DFT results

optB88-vdW//rev-vdW-DF2 predicts that the reaction RuF* → Ru* + F* on Ru(0001) precovered with 23.6 B per nm² (1.02 nm² cell) (remark: the same calculation in rev-vdW-DF2 missed its lab check on clean surfaces' barriers; the surface itself rearranges; the layer rearranges into a lower form than its reference; the layer has a lower arrangement that the search missed; the search may have missed a lower arrangement of the layer; only an estimate, as no saddle converged; the top lies below the separated reactants or products) has a reverse barrier height, E_b,rev, from products at infinite separation on the surface of 0.59 eV.